r2SCAN on r2SCAN+rVV10 geometries predicts that a surface N atom (bonded to H, N and Al; accepting 2 H bonds from N, donating an H bond to N; level with the adsorbate-free surface's top heavy atom) beside reacted XeF2 (split into Xe (with no bond to the surface), F (with no bond to the surface) and F (on Al)) on AlN(0001) with NH₂ (θ = 3/4) and NH₃ (θ = 1/4) coadsorbed on separate top-layer Al atoms (coverage 1.00 per nm²) (remark: the slab has an unscreened polarization field; other products may be lower) has a Bader charge of N (ground state) of -1.17 e and a Bader charge of N (with the core hole, counting its charge) of -1.05 e.
DFT-r2SCAN predicts that Mg on Ga's site next to O on N's site in wurtzite GaN (space group P63mc) (charge 0) has a Bader charge of N (mean over 2 atoms 4.0 Å from the defect's centre) of -1.61 e and a Bader charge of Ga (mean over 2 atoms 4.1 Å from the defect's centre) of 1.61 e.
r2SCAN on r2SCAN+rVV10 geometries predicts that an N atom (bonded to 2 C and Zr) of intact adsorbed Zr(NMe2)4 on bare non-crystalline InGaZnO₄ (coverage 0.86 per nm²) (remark: one small patch, and a learned potential made the glass; partly dissociated, with a bond stretched by over 18%) has a Bader charge of N (ground state) of -1.29 e, a Bader charge of N (with the core hole, counting its charge) of -1.21 e and an adsorbate's gain of Bader electrons with the core hole (which overstates the charge transfer) of 0.25.
r2SCAN on r2SCAN+rVV10 geometries gives an N atom (in C2H7NSi; bonded to 2 C and Si) of the adsorbed product of the step O-H* + O-SiH(NMe2)2* → (O)2SiH(NMe2)* + HNMe2 (earlier: SiH(NMe2)3 binds at O-H and loses NMe2 as HNMe2) on amorphous SiO₂ surface at a coverage of 4.1 OH per nm² (coverage 0.69 per nm²) (remark: one small patch, and a learned potential made the glass; the surface is metastable, as it has a lower form; the product may have lower forms) a Bader charge of N (ground state) of -1.59 e, a Bader charge of N (with the core hole, counting its charge) of -1.34 e and an adsorbate's gain of Bader electrons with the core hole (which overstates the charge transfer) of 0.12.
r2SCAN on r2SCAN+rVV10 geometries predicts that an N atom (in C2H7NSi; bonded to 2 C and Si) of the adsorbed product of the step N-H* + N-SiH(NMe2)2* → (N)2SiH(NMe2)* + HNMe2 (earlier: SiH(NMe2)3 binds at N-H and loses NMe2 as HNMe2) on β-Si₃N₄ (0001) with surface densities of 6.0 nm⁻² for NH₂ and 6.0 nm⁻² for NH (coverage 0.67 per nm²) (remark: the product may have lower forms) has a Bader charge of N (ground state) of -1.56 e, a Bader charge of N (with the core hole, counting its charge) of -1.34 e and an adsorbate's gain of Bader electrons with the core hole (which overstates the charge transfer) of 0.18.
DFT-r2SCAN predicts that a pair made of the H interstitial and a N-on-O substitution in anatase (O₂Ti) (charge 0, atom: N with 1 H at 1.03 Å, 3 Ti at 2.00 to 2.05 Å and 2 O at 2.53 Å, part of the defect) has a Bader charge of N (ground state) of -1.44 e.
r2SCAN on r2SCAN+rVV10 geometries gives an N atom (bonded to 2 C and Zr; N-C 1.37 to 1.45 Å, N-Zr 2.15 Å; one of 2 alike) of intact adsorbed ZrCp(NMe2)3 on Ir(111) surface with a 1/4 ML (2×2) oxygen overlayer in fcc hollow sites (coverage 0.98 per nm²) a Bader charge of N (ground state) of -1.29 e, a Bader charge of N (with the core hole, counting its charge) of -1.24 e and an adsorbate's gain of Bader electrons with the core hole (which overstates the charge transfer) of 0.67.
r2SCAN on r2SCAN+rVV10 geometries predicts that an N atom (bonded to 2 H and C, and to Al of the surface) of intact adsorbed aniline on amorphous Al2O3 with 7.2 F per nm² (coverage 0.90 per nm²) (remark: one small patch, and a learned potential made the glass; the surface is metastable, as it has a lower form; a bond of the surface opens) has a Bader charge of N (ground state) of -1.35 e, a Bader charge of N (with the core hole, counting its charge) of -1.29 e and an adsorbate's gain of Bader electrons with the core hole (which overstates the charge transfer) of 0.11.
RPBE gives N bound to a monovacancy in Co (space group P6₃/mmc, no. 194) (ferromagnetic, N next to 5 Co) a Bader charge of N of -1.02 e, a Bader volume of N of 8.7 Å³, a magnetic moment of N of 0.03 μB and a change in total magnetic moment from the perfect crystal of -3.1 μB.
r2SCAN on r2SCAN+rVV10 geometries gives an N atom (bonded to 2 Si and In) of gaseous (bis(trimethylsilyl)amido)diethylindium (InEt2(hmds)) (isolated molecule) a Bader charge of N (ground state) of -2.12 e and a Bader charge of N (with the core hole, counting its charge) of -1.62 e.
r2SCAN on r2SCAN+rVV10 geometries predicts that an N atom (bonded to 3 C, and to Ru of the surface) of intact adsorbed NEt3 on bare (0001)-oriented ruthenium surface (coverage 0.99 per nm²) has a Bader charge of N (ground state) of -1.04 e, a Bader charge of N (with the core hole, counting its charge) of -1.10 e and an adsorbate's gain of Bader electrons with the core hole (which overstates the charge transfer) of 0.45.
r2SCAN on r2SCAN+rVV10 geometries predicts that an N atom (bonded to H and 2 C) of gaseous N,N'-diisopropylformamidine (HiPr-fmd) (isolated molecule) has a Bader charge of N (ground state) of -1.27 e and a Bader charge of N (with the core hole, counting its charge) of -1.20 e.
r2SCAN on r2SCAN+rVV10 geometries predicts that an N atom (in C2H6N; bonded to 2 C, and to Si of the surface) of reacted Sn(NMe2)4 (split into C6H18N3Sn (on Si) and C2H6N (on Si)) on (2×1)-reconstructed Si(100) surface with each dimer atom capped by one H (coverage 0.85 per nm²) (remark: other products may be lower) has a Bader charge of N (ground state) of -1.54 e, a Bader charge of N (with the core hole, counting its charge) of -1.34 e and an adsorbate's gain of Bader electrons with the core hole (which overstates the charge transfer) of 0.19.
r2SCAN on r2SCAN+rVV10 geometries predicts that an N atom (in C9H24HfN3; bonded to 2 C and Hf) of the adsorbed product of the step Hf(NEtMe)4 → Hf(NEtMe)3* + NEtMe* on bare monoclinic HfO2(-111) (coverage 0.76 per nm²) (remark: the product may have lower forms) has a Bader charge of N (ground state) of -1.29 e, a Bader charge of N (with the core hole, counting its charge) of -1.20 e and an adsorbate's gain of Bader electrons with the core hole (which overstates the charge transfer) of 0.23.
r2SCAN on r2SCAN+rVV10 geometries predicts that an N atom (in C8H24N4Ta; bonded to 2 C and Ta; one of 2 alike) of reacted Ta(NMe2)5 (split into C8H24N4Ta (on Mo) and C2H6N (on Mo)) on bare Mo(110) (coverage 0.89 per nm²) (remark: other products may be lower) has a Bader charge of N (ground state) of -1.22 e and a range of the initial-state N 1s shifts over the like atoms (highest less lowest) of 0.21 eV.
r2SCAN on r2SCAN+rVV10 geometries gives an N atom (in N2; bonded to N, and to Ti of the surface) of reacted N2O (split into N2 (on Ti) and O (on Si and Ti)) on clean C54 TiSi₂(001) surface (coverage 0.64 per nm²) (remark: the thin slab distorts; the surface is metastable, as it has a lower form; other products may be lower) a Bader charge of N (ground state) of -0.47 e, a Bader charge of N (with the core hole, counting its charge) of -0.87 e and an adsorbate's gain of Bader electrons with the core hole (which overstates the charge transfer) of 1.02.